{"formula": "α-quartz SiO2", "sg": "P3221", "case": "interstitial H next to interstitial H, charge -1, spin 1/2, about C2 symmetry, nucleus: O with 2 Si at 1.58 to 1.69 Å, 2.61 Å from the atom with the most spin, mean of 2 alike", "xc": "DD-PBE0 on HSE06 geometries", "remark": "this charge is never the stable one", "¹⁷O isotropic hyperfine coupling constant [MHz]": -7.00, "¹⁷O axial hyperfine parameter b with A∥ = a + 2b [MHz]": -3.50, "nuclear quadrupole coupling constant of ¹⁷O [MHz]": -5.48, "spin density integrated over the atom's Voronoi cell [electrons]": 0.020}